First-principles data

Y3LuZn4P4O4 (Pm) was studied in vdW-DF2 (remark: doubtful: it includes the strain energy of another functional's geometry), where its formation energy referenced to the R-3m phases of LuZnPO and YZnPO equals 0.073 meV/atom.